Simulation summary

1. Mn2V2Ta2O9 in #165: PBE+U total magnetic moment per atom 0.00 μB/atom
2. MnFePt3Ni3 in #115, +3% biaxial strain in the (001) plane: DFT (PBE) total magnetic moment per atom 1.26 μB/atom
3. Mn in #229: DFT (PBEsol) total magnetic moment per atom 0.71 μB/atom
4. LuNi5 in P6/mmm: DFT (PBE) total magnetic moment per atom 0.18 μB/atom